Compound	Case	Functional	Remark	Transition-state energy (relative to the separated reactants) [eV]	Activation barrier (from the adsorbed state) [eV]	Shift of the transition-state energy by the inhibitor (inhibited less uninhibited surface, each at its best site) [eV]	Reaction energy (from the separated reactants to the adsorbed products) [eV]	Reaction energy (from the separated reactants to the separated products) [eV]
a-SiO2 with an OH site density of 4.1 sites/nm²	reaction O-H* + HfCl4 → O-HfCl3* + HCl at a full inhibitor layer of acetic acid (bound by AcOH + OH* → C2H3O2* + H2O; 3.4 per nm²), less one molecule per cell,, in-plane cell area 1.45 nm²	rev-vdW-DF2//r2SCAN+rVV10	not checked against measurements; one patch of a glass that a learned potential made; the slab has a lower form	-0.27	0.74	0.20	-0.55	-0.32